DFT results

formula; symmetry; theory; remark; CdHg2S3–CdHg2Se3 mixing energy (Cmc21 endmembers as reference) [meV atom⁻¹]
Cd2Hg4SeS5; Cm; AM05; -; 3.434
Hg4Cd2Se3S3; P1; PBEsol+D3(BJ); doubtful: it includes the strain energy of another functional's geometry; -1.489